Q: What does DFT-r2SCAN give for a Zn atom (bonded to 5 O at 1.87 to 2.41 Å) in a-In–Ga–Zn–O with cation ratio In:Ga:Zn = 1:3:6 (quenched structure 8, no defects) (remark: such values missed their lab check; a learned potential made the glass)?
A: The zinc-67 quadrupolar coupling C_Q is -30.6 MHz and the electric field gradient asymmetry parameter is 0.50.

Task: estimate the DFT-r2SCAN result for a Zn atom (bonded to 4 O at 1.96 to 2.04 Å) (the higher in coupling of 2 such) in a-InZnO (In:Zn = 1:5) (quenched structure 6, no defects) (remark: such values missed their lab check; a learned potential made the glass).
Answer: zinc-67 quadrupolar coupling C_Q 30.5 MHz and electric field gradient asymmetry parameter 0.41

Task: estimate the DFT-r2SCAN result for a Zn atom (bonded to 5 O at 1.99 to 2.29 Å) in a-InZnO (In:Zn = 1:2) (quenched structure 6, no defects) (remark: such values missed their lab check; a learned potential made the glass; the sign means little, as η is near 1).
Answer: zinc-67 quadrupolar coupling C_Q 12.6 MHz and electric field gradient asymmetry parameter 0.90

Task: estimate the HSE06 on r²SCAN geometries result for a Zn atom (bonded to 4 O; 3.90 Å from the defect) at an O vacancy (charge +2; the missing O was bonded to 1 Ga and 2 Zn; nearest metals Ga at 1.9 Å, Zn at 2.6 Å, Zn at 3.0 Å, Ga at 3.0 Å and Zn at 3.6 Å) in a-GaZnO (Ga:Zn = 1:2) (remark: such values missed their lab check; a learned potential made the glass).
Answer: zinc-67 quadrupolar coupling C_Q -30.8 MHz

Task: estimate the HSE06 on r²SCAN geometries result for a Zn atom (bonded to 4 O; 2.65 Å from the defect) at interstitial H (charge -1; as a hydroxyl; nearest metals Ga at 2.4 Å, Ga at 2.6 Å, Zn at 2.7 Å, Ga at 2.8 Å and Ga at 2.8 Å) in a-GaZnO (Ga:Zn = 1:1) (remark: such values missed their lab check; a learned potential made the glass; metals trap two of the electrons; the sign means little, as η is near 1).
Answer: zinc-67 quadrupolar coupling C_Q -25.9 MHz

Q: What does LAK on r²SCAN geometries give for a Zn atom (bonded to 4 O and 1 H; to 4 O without the defect; 1.97 Å from the defect) at an O vacancy with one H 2.2 Å away (charge -1; as H on metal; the missing O was bonded to 1 Ga and 2 Zn; the metals nearest to the vacant site are In at 1.6 Å, In at 1.8 Å, Ga at 2.5 Å, Zn at 2.6 Å and Zn at 3.2 Å) in a-In–Ga–Zn–O with cation ratio In:Ga:Zn = 2:1:3 (remark: such values missed their lab check; a learned potential made the glass; the structure isn't a minimum in HSE06; metals trap two of the electrons, and in HSE06 such forms are almost never as stable as charge +1; includes a lasting rearrangement of the glass)?
A: The zinc-67 quadrupolar coupling C_Q is 14.4 MHz.

Q: What does HSE06 on r²SCAN geometries give for a Zn atom (bonded to 3 O; 3.50 Å from the defect) at an O vacancy holding two H (charge +2; as one H on metal and a hydroxyl; the missing O was bonded to 1 Ga and 3 Zn; nearest metals Ga at 1.8 Å, Zn at 1.9 Å, Zn at 2.5 Å, Ga at 3.2 Å and Zn at 3.2 Å) in a-GaZnO (Ga:Zn = 1:5) (remark: such values missed their lab check; a learned potential made the glass)?
A: The zinc-67 quadrupolar coupling C_Q is 58.3 MHz.